With r2SCAN+rVV10, we obtain for C8H10ClN3O (#2) a Cl quadrupolar coupling constant C_Q (absolute value) of 5.67 MHz and a Cl NQR frequency ν_NQR (highest line) of 3.24 MHz.